With HSE06, we obtain for ZnAlPS in No. 160 a ΔEf of -0.9 eV/atom.